{"formula": "tetragonal Au4Ti", "sg": "I4/m, #87", "case": "+1.5% uniaxial strain along [100]", "xc": "TPSS", "density of states within about 0.2 eV of the Fermi level [states/eV per atom]": 0.658}
{"formula": "rhombohedral BiSr3O6", "sg": "R-3, #148", "case": "-1% uniaxial strain along [0001]", "xc": "OFR2", "remark": "doubtful: the average over energy may be far from the value at the Fermi level itself, and can even change the other way", "density of states within about 0.2 eV of the Fermi level [states/eV per atom]": 1.246}
{"formula": "tetragonal Cu3Ta5", "sg": "P4/mmm, #123", "xc": "BEEF-vdW", "density of states within about 0.2 eV of the Fermi level [states/eV per atom]": 0.780}
{"formula": "Ti4NiRh", "sg": "P4/mmm", "case": "-1% biaxial strain in the (001) plane", "xc": "r2SCAN-L", "remark": "doubtful: the average over energy may be far from the value at the Fermi level itself, and can even change the other way", "density of states within about 0.2 eV of the Fermi level [states/eV per atom]": 0.692}
{"formula": "trigonal GaVMoC", "sg": "P-3m1, #164", "xc": "r2SCAN meta-GGA", "density of states within about 0.2 eV of the Fermi level [states/eV per atom]": 0.473}
{"formula": "monoclinic AuSi4P2", "sg": "C2/m, #12", "xc": "SG4", "density of states within about 0.2 eV of the Fermi level [states/eV per atom]": 0.292}
{"formula": "tetragonal RuV5Ge2", "sg": "P-4m2, #115", "xc": "r2SCAN meta-GGA", "density of states within about 0.2 eV of the Fermi level [states/eV per atom]": 0.516}
{"formula": "Ba2MgAgAl4", "sg": "C2/m", "case": "+1.6% uniaxial strain along [010]", "xc": "HSE06 hybrid DFT", "density of states within about 0.2 eV of the Fermi level [states/eV per atom]": 0.501, "uniaxial stress, positive in tension [GPa]": 0.932}
{"formula": "hexagonal WN (tungsten mononitride)", "sg": "P63/mmc, #194", "xc": "GGA-PBEsol", "density of states within about 0.2 eV of the Fermi level [states/eV per atom]": 0.504}
{"formula": "rhombohedral PdSe (palladium(II) selenide)", "sg": "R-3m, #166", "case": "on the lattice of PtSe", "xc": "r2SCAN+rVV10", "density of states within about 0.2 eV of the Fermi level [states/eV per atom]": 0.534, "mean Fermi velocity [10⁵ m/s]": 6.539, "shear modulus (Hill average) [GPa]": 17.09, "Young's modulus (Hill average) [GPa]": 46.64, "elastic constant C11 [GPa]": 103.7, "elastic constant C12 [GPa]": 69.07}
{"formula": "hexagonal Pt6MoCr", "sg": "P-6m2, #187", "xc": "r2SCAN-L", "density of states within about 0.2 eV of the Fermi level [states/eV per atom]": 1.178, "spin polarisation near the Fermi level [%]": 26.10, "largest spin moment on one atom [μB]": 3.202}
{"formula": "cubic MgNiAs", "sg": "F-43m, #216", "case": "on the lattice of NiZnAs", "xc": "r2SCAN meta-GGA", "density of states within about 0.2 eV of the Fermi level [states/eV per atom]": 0.480, "mean Fermi velocity [10⁵ m/s]": 6.228, "shear modulus (Hill average) [GPa]": 52.21, "Young's modulus (Hill average) [GPa]": 138.9, "elastic constant C11 [GPa]": 203.1, "elastic constant C12 [GPa]": 103.0}
{"formula": "Mg5PdIn2", "sg": "I4/mmm", "case": "-1% biaxial strain in the (001) plane", "xc": "GGA-PBEsol", "remark": "doubtful", "density of states within about 0.2 eV of the Fermi level [states/eV per atom]": 0.330}
{"formula": "rhombohedral AsSb2Se4", "sg": "R-3m, #166", "case": "on the lattice of AsSb2Te4", "xc": "DFT-LDA", "remark": "doubtful: a control may not isolate what it is meant to, or may not be quite as described", "density of states within about 0.2 eV of the Fermi level [states/eV per atom]": 0.343}
{"formula": "monoclinic Ti2TaSe6", "sg": "C2/m, #12", "case": "-3.6% biaxial strain in the (001) plane, other dimensions held", "xc": "optB86b-vdW", "density of states within about 0.2 eV of the Fermi level [states/eV per atom]": 0.412}
{"formula": "tetragonal In2PdLaSi", "sg": "I4mm, #107", "case": "+5.4% shear strain between [001] and [100]", "xc": "SCAN", "density of states within about 0.2 eV of the Fermi level [states/eV per atom]": 0.283}
{"formula": "orthorhombic Bi4Cu2Ba", "sg": "Cmmm, #65", "case": "-1.6% biaxial strain in the (010) plane", "xc": "r2SCAN+D3(BJ)", "density of states within about 0.2 eV of the Fermi level [states/eV per atom]": 0.429, "energy relative to the unstrained cell [meV/atom]": 4.723, "mean in-plane stress, positive in tension [GPa]": -1.586}
{"formula": "cubic AlFeMn2", "sg": "Fm-3m, #225", "xc": "r2SCAN+SOC", "remark": "not the ground state", "density of states within about 0.2 eV of the Fermi level [states/eV per atom]": 0.582, "largest spin moment on one atom [μB]": 3.013, "largest orbital moment on one atom, in size [μB]": 0.023}
{"formula": "BaTiAs2", "sg": "P63/mmc", "xc": "DFT-LDA", "density of states within about 0.2 eV of the Fermi level [states/eV per atom]": 0.291}
{"formula": "cubic Ta3Ti", "sg": "Fm-3m, #225", "xc": "AM05", "density of states within about 0.2 eV of the Fermi level [states/eV per atom]": 1.694, "mean Fermi velocity [10⁵ m/s]": 4.291}
{"formula": "hexagonal CrMo2N", "sg": "P63/mmc, #194", "xc": "AM05", "density of states within about 0.2 eV of the Fermi level [states/eV per atom]": 1.067, "spin polarisation near the Fermi level [%]": -13.95, "largest spin moment on one atom [μB]": 1.131}
{"formula": "Hf2ReRh", "sg": "P4/mmm", "xc": "r2SCAN meta-GGA", "density of states within about 0.2 eV of the Fermi level [states/eV per atom]": 0.297, "shear modulus (Hill average) [GPa]": 92.58, "Young's modulus (Hill average) [GPa]": 241.9, "elastic constant C11 [GPa]": 364.5, "elastic constant C12 [GPa]": 144.9, "elastic constant C13 [GPa]": 122.4}
{"formula": "hexagonal AuCaSb", "sg": "P63mc, #186", "case": "+0.8% biaxial strain in the (10-10) plane", "xc": "HSE06 hybrid DFT", "density of states within about 0.2 eV of the Fermi level [states/eV per atom]": 0.021}
{"formula": "orthorhombic Cu3Co2Rh2Ir", "sg": "Fmmm, #69", "xc": "SOGGA", "density of states within about 0.2 eV of the Fermi level [states/eV per atom]": 1.516, "spin polarisation near the Fermi level [%]": -46.99, "largest spin moment on one atom [μB]": 1.594}
{"formula": "hexagonal InPt2", "sg": "P63/mmc, #194", "case": "+2% biaxial strain in the (0001) plane, other dimensions held", "xc": "WC", "density of states within about 0.2 eV of the Fermi level [states/eV per atom]": 0.374, "energy relative to the unstrained cell [meV/atom]": 19.79, "mean in-plane stress, positive in tension [GPa]": 8.760}
{"formula": "trigonal Cd3Se2Te", "sg": "P-3m1, #164", "xc": "LDA (VWN)", "density of states within about 0.2 eV of the Fermi level [states/eV per atom]": 0.291}
{"formula": "tetragonal Zn2ZrSb", "sg": "I-4m2, #119", "xc": "DFT-LDA", "density of states within about 0.2 eV of the Fermi level [states/eV per atom]": 0.368, "mean Fermi velocity [10⁵ m/s]": 5.285}
{"formula": "orthorhombic SnMgSTe", "sg": "Amm2, #38", "xc": "HSE06 hybrid DFT", "density of states within about 0.2 eV of the Fermi level [states/eV per atom]": 0.012}
{"formula": "monoclinic GeSeTe", "sg": "P21/m, #11", "xc": "r2SCAN+rVV10", "density of states within about 0.2 eV of the Fermi level [states/eV per atom]": 0.058}
{"formula": "Y2IrCo3", "sg": "R-3m", "xc": "r2SCAN+rVV10", "density of states within about 0.2 eV of the Fermi level [states/eV per atom]": 0.677, "spin polarisation near the Fermi level [%]": -68.45, "largest spin moment on one atom [μB]": 1.703}
{"formula": "hexagonal Co7Pt", "sg": "P-6m2, #187", "xc": "GGA-PBEsol", "density of states within about 0.2 eV of the Fermi level [states/eV per atom]": 0.831, "spin polarisation near the Fermi level [%]": -59.20, "largest spin moment on one atom [μB]": 1.718}
{"formula": "tetragonal LaIn5Sr4", "sg": "P4/mmm, #123", "xc": "r2SCAN+rVV10", "density of states within about 0.2 eV of the Fermi level [states/eV per atom]": 0.523}